First-principles data

We ran rVV10 on a free-standing 2D crystal of Sc2S2BrI (Pmm2, no. 25) (1L) (remark: doubtful) and found that its ionisation energy is 6.27 eV.